DFT results

Calculations on the reaction Al-O + HCl → Al-Cl + H-O of one molecule with one Al-O bond in HfAl$_{2}$O$_{5}$ (amorphous) (at one typical 1.68 Å bond of the attacked AlO4 unit, leaving O shared by 2 Al with a bond angle of 139°, product-state values) with r2SCAN+rVV10 (remark: a learned potential made the glass; other bonds change too; the molecule falls apart with no barrier; the attacked bond doesn't fully break) yield a partial charge of the attacked aluminum from Bader analysis of 2.50 e, an AIM charge on the departing oxygen atom of -1.55 e, a QTAIM charge of the molecule's Cl atom of -0.78 e and a partial charge (Bader) on the transferred H of 0.67 e.

Calculations on the reaction Al-N + H2S → Al-SH + H-N of one molecule with one Al-N bond in AlN (amorphous) (before the molecule is introduced, representative 1.9 Å Al–N bond, attacked Al with 4 N neighbours, leaving N with 4 Al at 112°, 116°, 121° to the bond) with r2SCAN+rVV10 (remark: a learned potential made the glass) yield a partial charge of the attacked aluminum from Bader analysis of 2.41 e and an AIM charge on the departing nitrogen atom of -2.40 e.

With r2SCAN+rVV10, we obtain for the reaction Al-O + H2 → Al-H + H-O of one molecule with one Al-O bond in Al$_{2}$SiO$_{5}$ (amorphous) (at a typical 1.87 Å Al–O bond (attacked Al with CN = 5 to O, leaving O bound to 4 Al, angles 84°, 123° and 138° to the bond), final state) (remark: a learned potential made the glass; other bonds change too) a partial charge of the attacked aluminum from Bader analysis of 2.48 e, an AIM charge on the departing oxygen atom of -1.49 e, a Bader charge of the molecule's attacking hydrogen of -0.78 e and a partial charge (Bader) on the transferred H of 0.62 e.

Calculations on the reaction Al-N + HCl → Al-Cl + H-N of one molecule with one Al-N bond in amorphous Al3O3N (at one 1.97 Å bond picked for a low transition state and for a low product, with the attacked Al bonded to 2 O and 2 N, and the leaving N to 4 Al at angles of 106°, 113° and 117° to the bond, before the molecule comes) with r2SCAN+rVV10 (remark: a learned potential made the glass) yield a partial charge of the attacked aluminum from Bader analysis of 2.45 e and an AIM charge on the departing nitrogen atom of -2.40 e.